## WO₂Cl adsorbed on (112)-oriented, Si-terminated tetragonal WSi₂ after prior adsorption of 12.9 O atoms/nm², 1.24 nm² cell
RPBE//rev-vdW-DF2 results
remark: the same calculation in rev-vdW-DF2 missed its lab check on clean surfaces; the surface itself rearranges; the layer rearranges into a higher form than its reference, and a lower one may exist; may include a further rebuilding of the surface
energy of adsorption (negative = exothermic): -1.50 eV
change in adsorbate binding energy from the clean surface (positive = weakened, negative = strengthened): 2.05 eV

## Pt(CH2CHCH2)2 adsorbed on Si-terminated PtSi(011) (axes b < a < c) precovered with 15.8 Si per nm², 1.58 nm² cell
RPBE//rev-vdW-DF2 results
remark: the same calculation in rev-vdW-DF2 missed its lab check on clean surfaces; the surface itself rearranges; the search may have missed a lower arrangement of the layer
energy of adsorption (negative = exothermic): -1.56 eV

## Hf(NEtMe)4 adsorbed on fluorinated rutile SnO2(110), with 4.7 terminal F and 4.7 bridging F per nm², coverage 0.58 per nm², intact
r2SCAN+rVV10 results
remark: not checked against measurements; a lower structure may have been missed; depends on the slab's thickness; at best metastable, as a reacted form is lower in r2SCAN+rVV10
adsorption energy, defined as E(adsorbate/surface) − E(surface) − E(free adsorbate): -3.00 eV

## additional F atom adsorbed on the Si-terminated (112) surface of tetragonal MoSi₂ carrying 16.9 preadsorbed F per nm², 1.24 nm² cell
r2SCAN+rVV10//rev-vdW-DF2 results
remark: the same calculation in rev-vdW-DF2 missed its lab check on clean surfaces; the surface itself rearranges; the layer has a lower arrangement that the search missed; may include a further rebuilding of the surface
energy of adsorption (negative = exothermic): -4.52 eV
change in adsorbate binding energy from the clean surface (positive = weakened, negative = strengthened): 1.03 eV

## RhCl(PF3)2 adsorbed on Rh(211) precovered with 5.6 Cl per nm², 1.78 nm² cell
RPBE//rev-vdW-DF2 results
remark: the same calculation in rev-vdW-DF2 missed its lab check on clean surfaces; a bond is so stretched that an adsorbate may be little more than its pieces; an adsorbed state may be short-lived; it may split as it lands
energy of adsorption (negative = exothermic): -0.28 eV
change in adsorbate binding energy from the clean surface (positive = weakened, negative = strengthened): 1.94 eV

## atomic Cl adsorbed on Ru/Si-terminated CsCl-type RuSi(110) precovered with 8.2 Cl per nm², 0.97 nm² cell
optB88-vdW//rev-vdW-DF2 results
remark: the same calculation in rev-vdW-DF2 missed its lab check on clean surfaces; the surface itself rearranges; the layer rearranges into a higher form than its reference, and a lower one may exist; the layer has a lower arrangement that the search missed; the search may have missed a lower arrangement of the layer
energy of adsorption (negative = exothermic): -2.28 eV
change in adsorbate binding energy from the clean surface (positive = weakened, negative = strengthened): 0.70 eV

## MgCp2 adsorbed on amorphous SiO2 with 4.1 OH per nm², coverage 0.69 per nm², intact
r2SCAN+rVV10 results
remark: this method missed its lab check; partly dissociated, with a bond stretched by over 18%; one small patch, and a learned potential made the glass; the surface is metastable, as it has a lower form
adsorption energy, defined as E(adsorbate/surface) − E(surface) − E(free adsorbate): -1.13 eV

## Ru(CO)₅ adsorbed on the Al-terminated (100) face of RuAl after preadsorption of 5.0 C₂H₅ species per nm², 1.61 nm² cell
r2SCAN+rVV10//rev-vdW-DF2 results
remark: the same calculation in rev-vdW-DF2 missed its lab check on clean surfaces
energy of adsorption (negative = exothermic): -1.00 eV
change in adsorbate binding energy from the clean surface (positive = weakened, negative = strengthened): 1.31 eV

## CH₃CH(CH₃)OH on MeCp-covered Ru(0001) (MeCp coverage 1.9 nm⁻²), 1.59 nm² cell
r2SCAN+rVV10//rev-vdW-DF2 results
remark: the same calculation in rev-vdW-DF2 missed its lab check on clean surfaces
energy of adsorption (negative = exothermic): -0.96 eV

## MoO₂Br₂* on C₂H₅-precovered Mo(110), 3.6 C₂H₅ nm⁻², 1.12 nm² cell
RPBE//rev-vdW-DF2 results
remark: the same calculation in rev-vdW-DF2 missed its lab check on clean surfaces; the layer rearranges into a higher form than its reference, and a lower one may exist
energy of adsorption (negative = exothermic): -2.43 eV

## Al(CH₃)₂Cl on Al/Ni-terminated NiAl(110) with 3.0 Me-amd nm⁻² preadsorbed, 1.64 nm² cell, Me-amd: N,N'-dimethylacetamidinate
r2SCAN+rVV10//rev-vdW-DF2 results
remark: the same calculation in rev-vdW-DF2 missed its lab check on clean surfaces
energy of adsorption (negative = exothermic): -0.56 eV

## SiH₂I₂ on Si(110) whose top Si atoms each carry one H, coverage 0.80 per nm², intact
rev-vdW-DF2//r2SCAN+rVV10 results
remark: not checked against measurements
adsorption energy, defined as E(adsorbate/surface) − E(surface) − E(free adsorbate): -0.37 eV

## O₂ on the Ir(111) surface at a hexafluoroacetylacetonate precoverage of 1.9 nm⁻², 1.61 nm² cell, hfac: hexafluoroacetylacetonate
rev-vdW-DF2 results
remark: this method missed its lab check on clean surfaces
energy of adsorption (negative = exothermic): -1.38 eV

## Hf(NMe2)4 adsorbed on bare amorphous HfO2, coverage 0.84 per nm², intact
HSE06-D3//r2SCAN+rVV10 results
remark: not checked against measurements; one small patch, and a learned potential made the glass
adsorption energy, defined as E(adsorbate/surface) − E(surface) − E(free adsorbate): -3.98 eV

## SiH2Cl2 adsorbed on Si-terminated TaSi2(10-12) precovered with 7.9 CH3 per nm², 1.53 nm² cell
r2SCAN+rVV10//rev-vdW-DF2 results
remark: the same calculation in rev-vdW-DF2 missed its lab check on clean surfaces; the surface itself rearranges; an adsorbed state may be short-lived; it may split as it lands; the layer has a lower arrangement that the search missed
energy of adsorption (negative = exothermic): -0.57 eV

## CH₃ adsorbed on the Si-terminated (101̄2) face of NbSi₂ after preadsorption of 7.8 CH₃O species per nm², 1.53 nm² cell
optB88-vdW//rev-vdW-DF2 results
remark: the same calculation in rev-vdW-DF2 missed its lab check on clean surfaces; the surface itself rearranges; the layer rearranges into a higher form than its reference, and a lower one may exist
energy of adsorption (negative = exothermic): -1.73 eV
change in adsorbate binding energy from the clean surface (positive = weakened, negative = strengthened): 0.75 eV

## SiH2(NEt2)2 adsorbed on fluorinated bixbyite Y2O3(111), with 3.1 bridging F per nm², coverage 0.52 per nm², intact
r2SCAN+rVV10 results
remark: not checked against measurements
adsorption energy, defined as E(adsorbate/surface) − E(surface) − E(free adsorbate): -2.03 eV

## H2O2 adsorbed on bare Ni(111), coverage 1.20 per nm², intact
rev-vdW-DF2 results
remark: the same calculation in r2SCAN+rVV10 missed its lab check; at best metastable, as a reacted form is lower in r2SCAN+rVV10
adsorption energy, defined as E(adsorbate/surface) − E(surface) − E(free adsorbate): -0.56 eV

## MoF6 adsorbed on a free monolayer of WS2, coverage 0.72 per nm², intact
HSE06-D3//r2SCAN+rVV10 results
remark: not checked against measurements; the gap nearly closes, so it's sensitive to the cell and method
adsorption energy, defined as E(adsorbate/surface) − E(surface) − E(free adsorbate): -0.46 eV

## Cu(Me-amd) adsorbed on Al-terminated θ-CuAl2(001) precovered with 6.8 CH3 per nm², 1.46 nm² cell, Me-amd: N,N'-dimethylacetamidinate
r2SCAN+rVV10//rev-vdW-DF2 results
remark: the same calculation in rev-vdW-DF2 missed its lab check on clean surfaces; the surface itself rearranges; the layer rearranges into a higher form than its reference, and a lower one may exist
energy of adsorption (negative = exothermic): -4.30 eV

## EtSH adsorbed on GaN(0001), with three F for every four top Ga atoms, coverage 0.95 per nm², intact
RPBE-D3//r2SCAN+rVV10 results
remark: not checked against measurements; the slab has an unscreened polarization field; a bond of the surface opens
adsorption energy, defined as E(adsorbate/surface) − E(surface) − E(free adsorbate): -1.78 eV

## HNMe2 adsorbed on Ge(111), with one H on each top Ge atom, coverage 0.80 per nm², intact
rev-vdW-DF2//r2SCAN+rVV10 results
remark: not checked against measurements
adsorption energy, defined as E(adsorbate/surface) − E(surface) − E(free adsorbate): -0.26 eV

## TiBr₄ adsorbed on the Al-terminated (110) face of Al₃Ti after preadsorption of 3.6 CH₃CH(CH₂)CH₃ species per nm², 1.4 nm² cell
r2SCAN+rVV10//rev-vdW-DF2 results
remark: the same calculation in rev-vdW-DF2 missed its lab check on clean surfaces; the program warned about an electronic state; an adsorbed state may be short-lived
energy of adsorption (negative = exothermic): -0.68 eV

## Al(CH₃)₃ surface species on the mixed Al–Sc termination of Al₃Sc(111) with cyclopentadienyl (Cp) preadsorbed at an areal density of 3.0 nm⁻², 2.03 nm² cell
r2SCAN+rVV10//rev-vdW-DF2 results
remark: the same calculation in rev-vdW-DF2 missed its lab check on clean surfaces; the surface itself rearranges; may include a further rebuilding of the surface
energy of adsorption (negative = exothermic): -0.61 eV